MgAg₂Rb₃Br₉ in P3̄m1, no. 164; r2SCAN+rVV10; ω_p 1.34 eV; root mean square (RMS) electron velocity on the Fermi surface 3.32 ×10⁵ m/s; bulk resistivity × electron mean free path 93.4 ×10⁻¹⁶ Ω m²; lowest Drude plasma frequency 1.03 eV; max. plasma freq. 1.47 eV; product of resistivity and electron mean free path along the most favourable axis 78.8 ×10⁻¹⁶ Ω m²
Y2PtAu in Amm2; r2SCAN meta-GGA; ω_p 4.26 eV; root mean square (RMS) electron velocity on the Fermi surface 5.35 ×10⁵ m/s; bulk resistivity × electron mean free path 15.7 ×10⁻¹⁶ Ω m²; lowest Drude plasma frequency 3.37 eV; max. plasma freq. 4.82 eV; product of resistivity and electron mean free path along the most favourable axis 12.8 ×10⁻¹⁶ Ω m²